DFT results

formula	space group	case	functional	calculated VBM–CBM gap [eV]
Sr2OI2	Ibam	biaxially strained by +1% in the (100) plane	DFT-r2SCAN	3.8
V6PtZn	Pm-3	-	WC	0.0
Sc2S2Se	R-3m	-	vdW-DF-cx	1.7
Si2CGe	I-42d	-	DFT (LDA)	0.5
Zn4Se3Te	Pmm2	+1.8% shear strain between [100] and [001]	DFT-HSE06	2.2
Na2CdBr4	Cmmm	-	r2SCANh	4.5
CrHfAs2	P-3m1	+2% biaxial strain in (0001), no Poisson relaxation	HSEsol	0.0
MgGaAlO4	Imma	-	DD-r2SCANH	7.6
ordered Ba2AsCl0.5Br0.5	P2/m	at the lattice parameters of Sr4As2ClBr	HSE12s	1.3
ordered PbSnTe0.5SSe0.5	Cm	-	r2SCANh	0.8
Ti2AlCu	P4/mmm	-	DFT-r2SCAN	0.0
Cs2AsCl5	I4mm	-	DFT-HSE06	4.2